DFT results

Compound & Case & Functional & Remark & Vacuum-aligned highest occupied level of the product slab, free of gaseous products [eV] & Lowest unoccupied orbital energy ε_LUMO of the slab relative to E_vac (post-step, any volatile product removed) [eV] & Δμ⊥ per cell (outward positive, post-step minus pre-step surface, any gas product gone) [e Å] \\
\hline
amorphous SiO₂ surface with a coverage of 4.1 OH/nm² & etch step (*O)SiF3 + PF5(g) → *OPF4 + SiF4(g) (PF5 breaking the last Si-O back bond; once the site has reacted with 2 HF), Si site with initial Si-F bond lengths of 1.56, 1.57 and 1.57 Å and Si-O of 1.60 Å, cleavage of the 1.60 Å bond, 1.45 nm² surface cell & r2SCAN+rVV10 & one patch of a glass that a learned potential made; one site of one small amorphous model; the surface is metastable, as it has a lower form & -7.93 & -1.58 & 0.13 \\